Formula	Space group	Functional	Result
Rb3PaO4	P2/c	r2SCAN	nearest neighbours (Pa–O) 2.09 Å; nearest neighbours (Rb–O) 2.71 Å
HfTiPd	P4/nmm, #129	r2SCAN	states at the Fermi level 0.60 per eV per atom